First-principles data

r²SCAN+rVV10//rev-vdW-DF2 predicts that the reaction CH3OH* → CH3O* + H* on Mo(110) precovered with 12.5 CO per nm² (1.12 nm² cell) (remark: the same calculation in rev-vdW-DF2 missed its lab check on clean surfaces' barriers) has a forward barrier E$_a$,fwd, referenced to the adsorbed reactant of 0.56 eV, a reverse activation barrier from the separately adsorbed products of 1.87 eV and a transition-state destabilisation relative to the clean surface, both energies referenced to the gas (positive = less stable) of 0.34 eV.
RPBE on r²SCAN+rVV10 geometries predicts that a shorted capacitor of polar (Pca21) Hf0.5Zr0.5O2 (001) between TaC(001) electrodes (8 cation planes thick, ordered alloy, rock-salt TaC strained to fit the film, abrupt single-domain model, polarization counted from cubic fluorite) (remark: the same calculation in HSE06 missed its lab check; the electrode is strained by up to 5.3%) has an electron injection barrier at the electrode from which the polarization points away of 2.58 eV, an electron injection barrier at the electrode to which the polarization points of 1.14 eV, a hole barrier Φ$_h$ at the interface with negative bound polarization charge of 1.59 eV and a hole Schottky barrier height with polarization pointing toward the interface of 3.04 eV.
r2SCAN predicts that an ordered alloy formed by replacing 1 out of every 16 Ru atoms with Os in ruthenium (Ru) in P6$_3$/mmc, No. 194 (neutral Ru$_{15}$Os supercell, space group P-6m2, uniaxial tension along [0001], all other stress components relaxed) has a lateral strain normal to both the tensile axis and [2-1-10] at 10.4% elongation of -1.7 %, a lateral strain normal to both the tensile axis and [2-1-10] at 10.9% elongation of -1.8 %, a lateral strain normal to both the tensile axis and [2-1-10] at 12.5% elongation of -2.1 % and a lateral strain normal to both the tensile axis and [2-1-10] at 15% elongation of -2.6 %.
rev-vdW-DF2 gives the band of the rock of CH3 bonded to N (the higher in wavenumber of 2 such; one mode per cell) at the reacting site after the step SiMe3(NMe2) → SiMe3* + NMe2* on bare (-111) surface of monoclinic HfO$_2$ (A$_{cell}$ = 1.3 nm²) (remark: not checked against measurements; the product may have lower forms) an IR band intensity per simulation cell (electric field along the surface normal) of 5.5 km/mol.
RPBE gives an individual Hf atom on the (211) surface of W (remark: the same calculation in r2SCAN+rVV10 missed its lab check on barriers) a minimum activation energy for surface diffusion by hopping of 0.565 eV, an activation energy for surface diffusion by hopping, second-lowest-barrier direction of 2.628 eV and an activation energy for adatom exchange with a surface atom of 2.119 eV.
DD-PBE0 on HSE06 geometries predicts that B on Si's site next to P on Si's site in Si2N2O in Cmc21 (charge -1, spin 1/2, about C1 symmetry, nucleus: N with 3 Si at 1.71 to 1.75 Å, 3.03 Å from the atom with the most spin) (remark: this charge is never the stable one) has a ¹⁴N Fermi contact hyperfine constant of 17.2 MHz, a ¹⁴N anisotropic hyperfine constant b (A∥ = a + 2b) of 1.51 MHz, a quadrupolar coupling constant C$_Q$ for nitrogen-14 of -2.38 MHz and a Voronoi atomic spin population ρ of 0.049 electrons.
rev-vdW-DF2//r²SCAN+rVV10 predicts that the removal of one surface atom as ZrO2(g) on O adsorbed on clean ZrN(100), coverage 28.6 nm⁻² (A = 0.84 nm² per surface cell) (remark: not checked against measurements; a rebuilt layer, which a real surface needn't reach; an upper bound; the slab may be too thin) has a removal energy of the most easily removed site found, with surface species providing any ligands of 9.72 eV.
r²SCAN+rVV10 on r²SCAN geometries predicts that the recoil ejection of TiCl4 from the surface of initially bare TiN(100), then modified (N replaced by 3 Cl: 2.8 per nm²) (kick along the outward normal to the group TiCl4 as a whole with ligands that it shared with its neighbours, which has 1 Ti-N and 4 Cl-Ti bonds to the surface and whose Ti lies 0.48 Å below the highest atom, 0.71 nm² cell at 0 K) (remark: not checked against measurements) has an energy cost of removing a neutral TiCl$_4$ group with both fragment and surface held rigid of 8.18 eV.
detailed balance with unit sticking on r²SCAN+rVV10//rev-vdW-DF2 gives Ni(dmap)2 adsorbed on Al-terminated Ni2Al3(10-11) (dmap: 1-dimethylamino-2-propoxide) (remark: the same calculation in rev-vdW-DF2 missed its lab check on binding energies) a log₁₀ of the desorption rate coefficient in s⁻¹ at 200 °C of -38.9, a log₁₀ of the desorption rate coefficient in s⁻¹ at 300 °C of -28.9 and a log₁₀ of the desorption rate coefficient in s⁻¹ at 400 °C of -21.8.
r²SCAN+rVV10//rev-vdW-DF2 predicts that the decomposition of the NO adsorbate to N and O adatoms on platinum (111) (remark: the same calculation in rev-vdW-DF2 missed its lab check) has a forward barrier E$_a$,fwd, referenced to the adsorbed reactant of 2.09 eV.
HSE06 gives Ir on Si's site in α-quartz SiO2 in P3221 (charge -1, spin 1, about C2 symmetry, nucleus: Si with 4 O at 1.60 to 1.63 Å, 3.03 Å from the atom with the most spin, mean of 2 alike) (remark: the isotropic part lacks core polarization) a ²⁹Si A-tensor principal component of least magnitude of 0.70 MHz, an intermediate-magnitude principal value of the ²⁹Si hyperfine tensor of 1.04 MHz and a ²⁹Si A-tensor eigenvalue of greatest magnitude of -1.60 MHz.
DD-PBE0 on HSE06 geometries predicts that a gallium-for-aluminum substitution next to a carbon-for-aluminum substitution in alpha-aluminum oxide in R-3c, No. 167 (charge +3, spin 1, about C1 symmetry, nucleus: O with 3 Al at 1.88 to 2.02 Å, with the most spin) has a ¹⁷O Fermi contact term of -30.1 MHz, an anisotropic ¹⁷O hyperfine coupling constant b (A∥ = a + 2b) of -62.3 MHz, a C$_Q$(¹⁷O) of -13.0 MHz and a Voronoi atomic spin population ρ of 0.811 electrons.
HSE06 ΔSCF on r²SCAN+rVV10 geometries gives a surface O atom (bonded to Ga and In, and to Hf of the adsorbate; 0.4 Å below the adsorbate-free surface's top heavy atom) beside the adsorbed product of the step O-H* + O-Hf(NEtMe)3* → (O)2Hf(NEtMe)2* + HNEtMe (earlier: Hf(NEtMe)4 binds at O-H and loses NEtMe as HNEtMe) on amorphous InGaZnO4 with 6.9 OH per nm² (coverage 0.86 per nm²) (remark: its lab check passed, but had no case like this; one small patch, and a learned potential made the glass; the surface is metastable, as it has a lower form; the product may have lower forms) a BE(O 1s) relative to E$_{vac}$ of the surface prior to adsorption (single-line experimental calibration) of 535.22 eV and an O 1s relative binding energy (substrate line set to zero) of 0.69 eV.
HSE06 gives a beryllium-for-silicon substitution next to an aluminum-for-silicon substitution in 4H-silicon carbide in P6$_3$mc, No. 186 (4H polytype, charge -1, spin 1, on the hexagonal site of Si and the hexagonal site of Si, about C1 symmetry, nucleus: Al with 4 C at 1.96 to 2.01 Å, part of the defect, 3.63 Å from the atom with the most spin) (remark: the ground state is unsure; rough, as it's sensitive to the k-mesh; the isotropic part lacks core polarization) a smallest-magnitude principal component of A(²⁷Al) of -1.71 MHz, a principal ²⁷Al hyperfine coupling of second-largest magnitude of -16.1 MHz and a principal ²⁷Al hyperfine coupling of largest magnitude of -16.6 MHz.
r²SCAN with HSE06 band edges predicts that a lanthanum-for-bismuth substitution in Aurivillius-phase strontium bismuth tantalate in Cmc2$_1$, No. 36 (growth conditions chosen to minimise the dopant's formation energy, chemical potentials of -6.27 eV (La) and 0 eV (Bi) referenced to the elements) (remark: not checked against measurements) has a formation energy at the VBM for charge state +4 of -3.44 eV, a formation energy at the VBM for charge state +3 of -2.52 eV, a formation energy at the VBM for charge state +2 of -1.67 eV, a formation energy at the VBM for charge state 0 of 0.12 eV and a defect formation energy at mid-gap of 0.12 eV.
PBE0-D3(BJ) on r²SCAN+rVV10 geometries gives one triplet O2 molecule in amorphous GeO2 (at one cell's lowest site, centred 3.07 Å from the nearest atom of the undisturbed glass, closest contact O to O 2.93 Å) (remark: not checked against measurements; a learned potential made the glass; the search can miss sites where the gas takes an electron or reacts) an E$_{sol}$ (vs. free gas, < 0 if bound) of -0.19 eV.
HSE06-D3(BJ)//r²SCAN+rVV10 predicts that the etch step (*Ge)2(*GeCl)GeCl + HF(g) → (*Ge)2GeClF + *GeHCl (HF breaking the Ge-Ge dimer bond) on Cl/Ge(100)-(2×1) with Cl-Ge-Ge-Cl dimers (1.28 nm² slab model) (remark: r2SCAN+rVV10 missed its lab check on barriers) has an activation energy E$_a$ with respect to the adsorbed reactant state of 1.63 eV and an overall E$_a$ (max. rise from any state to a later state) of 1.63 eV.
r2SCAN predicts that cobalt aluminide (CoAl) in Pm-3m, No. 221 (uniaxial tension along [100] superimposed on a constant hydrostatic pressure of 4 GPa, other stress components relaxed, stress and strain relative to the hydrostatic state) (remark: run without spin, though a magnetic state lies lower at the highest stress; past the first instability in r2SCAN) has a shortest Co–Co bond length at peak stress among bonds present in the unstrained crystal of 2.47 angstrom, a d$_{max}$(Co–Co) at peak stress over the neighbour pairs of the undeformed lattice of 4.62 angstrom, a shortest Al–Al bond length at peak stress among bonds present in the unstrained crystal of 2.47 angstrom, a d$_{max}$(Al–Al) at peak stress over the neighbour pairs of the undeformed lattice of 4.62 angstrom, a minimum Co–Al distance at maximum stress among atoms that are neighbors in the unstrained crystal of 2.9 angstrom and a longest Co-Al distance at maximum stress among pairs that are neighbours in the undeformed lattice of 2.90 angstrom.
HSE06 predicts that a Si dangling bond bonded to two O atoms and one Si atom near the interface between SiO$_2$ and Si(001) in model 2 (0.9 Å into the amorphous SiO2 from interface 1, total charge 0, reaction: Si-Cl + H2O → Si-OH + HCl) (remark: one path at one site in one model; not checked against measurements) has an IS energy vs. isolated neutral passivated site + H$_2$O(g) of -0.03 eV, an E$_{TS}$ − [E(neutral passivated site) + E(H$_2$O, gas)] of 1.43 eV and a ΔE of the final state (reference: passivated site alone at q = 0 and free H$_2$O) of -0.24 eV.
ωB97M-V//r²SCAN+rVV10 gives the reaction Fe* + CH3OH(g) → Fe(OCH3)* + H* (on O) at a top Fe atom (originally bonded to 5 O) on α-Fe$_2$O$_3$ (01-12), clean surface (A = 1.35 nm² per surface cell) (remark: not checked against measurements) a ΔE of ligand uptake of -1.37 eV.
PBEsol gives perovskite BaTiO$_3$ with 1 Ga and 1 Ta both substituting for Ti per 8 formula units (lowest-energy configuration found, relaxed at zero stress, space group Cm, pseudocubic axes a ≤ b ≤ c, single domain, clamped, 0 K) (remark: the same calculation in r2SCAN+rVV10 missed its lab check; seems to include a switch that may be irreversible; the cell is polar, so this may be a frozen ferroelectric's response) a secant permittivity along b between ±1 MV/cm of 111, a polarisation response to a 1 MV/cm field along b, in the less polarisable sense of 5.23 μC cm⁻², a dielectric energy density at 1 MV/cm applied in the less easily polarised sense of the b axis of 2.49 J/cm³, an induced polarisation along the b axis at 1 MV/cm (softer polarity) of 14.26 μC cm⁻² and a volumetric capacitive energy density at 1 MV cm⁻¹ along b, for the field sign giving the larger induced polarization of 5.67 J/cm³.
HSE06 predicts that a manganese-for-gallium substitution next to an aluminum-for-gallium substitution in wurtzite gallium nitride in P6$_3$mc, No. 186 (charge +1, spin 3/2, about C1 symmetry, nucleus: Al with 4 N at 1.88 to 1.90 Å, part of the defect, 3.21 Å from the atom with the most spin) has a Voronoi atomic spin population ρ of 0.013 electrons, an atomic s spin population ρ$_s$ (PAW sphere) of 0.002 electrons, an atomic p spin population ρ$_p$ (PAW sphere) of 0.004 electrons and an atomic d spin population ρ$_d$ (PAW sphere) of 0.002 electrons.
HSE06 gives a near-interfacial silicon vacancy in a SiO$_2$/Si$_{0.75}$Ge$_{0.25}$ heterostructure ((110) orientation, Si$_{0.75}$Ge$_{0.25}$ strained in plane to match silicon) (at a depth of 6.5 Å in the Si$_{0.75}$Ge$_{0.25}$ from interface 2, with 2 Ge + 2 Si as nearest neighbors) (remark: one site in one model; one charge is only metastable; this method missed its lab check) an ε$_{vert}$(+2→+1) − E$_{VBM}$(Si$_{0.75}$Ge$_{0.25}$) of -0.14 eV, a relaxation energy after the vertical transition from charge +2 to +1 of 0.23 eV, an ε$_{vert}$(+1→+2) − E$_{VBM}$(Si$_{0.75}$Ge$_{0.25}$) of -0.54 eV, a relaxation energy after the vertical transition from charge +1 to +2 of 0.17 eV and a ΔQ between the relaxed geometries of charge states +2 and +1 of 6.0 amu^½ Å.
PBEsol ΔSCF on HSE06 geometries gives an O atom (bonded to 2 Si at 1.65 to 1.66 Å and 1 Zr at 2.37 Å; 3.6 Å from the defect's centre; 0.7 Å into the amorphous SiO2 from the interface) at interstitial H (charge +1; 0.9 Å into the amorphous ZrO2 from the interface) in a stack of bilayer of a-ZrO$_2$ on top of a-SiO$_2$ (remark: atoms' shifts narrowly missed their lab check; one small model of the interface; includes a wider rearrangement of the stack; includes this model's interface dipole) an O 1s BE shift (reference: mean peak position inside the amorphous ZrO$_2$, defect absent) of 2.26 eV, an initial-state term of the O 1s XPS chemical shift, measured from the mean peak position within the amorphous ZrO$_2$ layer of the model without the defect of 0.89 eV and a ΔBE(O 1s), final-state component, w.r.t. avg. BE inside defect-free a-ZrO$_2$ of 1.37 eV.
r2SCAN predicts that tungsten interstitial in amorphous Ti$_{37}$Al$_{27}$C$_{36}$ (seeded in the largest open-volume sites and relaxed, site-averaged) (remark: not checked against measurements; a learned potential made the glass; an estimate, as the glass settled further at some sites) has a solution energy with respect to elemental bulk W of 1.07 eV.
detailed balance with unit sticking on r²SCAN+rVV10//rev-vdW-DF2 gives O$_2$ adsorbed on the Al/Cu-terminated (001) surface of η2-CuAl, indexed with b < c < a (remark: the same calculation in rev-vdW-DF2 missed its lab check on binding energies; some starts fell apart, so it may be short-lived) a log₁₀ of the desorption rate coefficient in s⁻¹ at 200 °C of -18.3, a log₁₀ of the desorption rate coefficient in s⁻¹ at 300 °C of -12.3 and a log₁₀ of the desorption rate coefficient in s⁻¹ at 400 °C of -8.1.
RPBE predicts that Ti substituting on the Si site at the (211) twin interface in C11b-type MoSi$_2$ (A = 0.85 nm² per solute) (remark: not checked against measurements) has a Rice-Wang change in work of separation per solute atom, solute left in its as-cleaved position (negative if embrittling) of 1.26 eV.
DD-r²SCAN predicts that fluorine in an interstitial position next to a substitutional carbon dopant in diamond cubic silicon (total spin moment of 0 μB in the +1 charge state and 1 μB in the 0 charge state) (remark: one charge is never the lowest (negative U); from an extrapolated curve; such values missed their lab check) has an E$_{rel}$ (q = 0, from the q = +1 geometry) of 0.12 eV and a S (q = 0, from the q = +1 geometry) of 5.0.
HISS gives Zn substituting for Al near the a-Al$_2$O$_3$/a-In$_3$GaZn$_2$O$_8$ interface (2.3 Å into the amorphous Al2O3 from interface 2, at a site bonded to 4 O, Fermi level at the VBM of amorphous In3GaZn2O8, against hcp Zn and fcc Al) (remark: one site in one model; a hybrid's energy for a metal is a doubtful reference; not checked against measurements) a ΔE$_f$, charge state 0 of 6.25 eV and a ΔE$_f$, charge state -1 of 7.40 eV.
harmonic transition-state theory on rev-vdW-DF2 gives the elementary step CH$_3$CH(CH$_3$)OH* → CH$_3$CH(CH$_3$)O* + H* on CH$_2$CHCH$_2$-covered Rh(111) with 3.0 preadsorbed CH$_2$CHCH$_2$ per nm² (lateral cell area: 1.01 nm²) (remark: this method missed its lab check on clean surfaces' barriers; may be too fast, as any rise to the separated fragments isn't counted) a log10 k$_{fwd}$ (s⁻¹) at 200 °C of 6.1, a log10 k$_{fwd}$ (s⁻¹) at 300 °C of 7.1 and a log10 k$_{fwd}$ (s⁻¹) at 400 °C of 7.8.
r²SCAN+rVV10 gives the reaction AsH3(g) + Cl* → AsH2* + HCl(g) (exchange with a surface group; the molecule's H atom bonds to the surface group's Cl atom, and the rest of the molecule stays on the surface) at a surface In atom on otherwise clean InP(111)A-2×2 (with an H-terminated P neighbour, 1.80 nm² supercell) (remark: not checked against measurements; the barrier may be largely the molecule's release from another site; the saddle may be that of another motion) an energy barrier measured from the adsorbed state of 1.12 eV, an apparent barrier referenced to separated reactants of 0.55 eV, an E$_b$,rev referenced to the adsorbed products of 0.10 eV and an energetic span δE, max(E$_j$ − E$_i$) with state j after state i, desorption included of 1.52 eV.
r2SCAN predicts that a vanadium-for-hafnium substitution in hafnium silicate (HfSiO$_4$) in I4$_1$/amd, No. 141 (lowest-energy configuration for each charge state) (remark: the supercell may bias an open shell's anisotropy; not checked against measurements) has a formation energy sensitivity to equibiaxial tensile strain in the (001) plane for the defect with charge 0, ∂E$_{form}$/∂ε of 122 meV/% and a formation energy change per unit tensile strain under [100] uniaxial stress, defect charge 0 of 58 meV/%.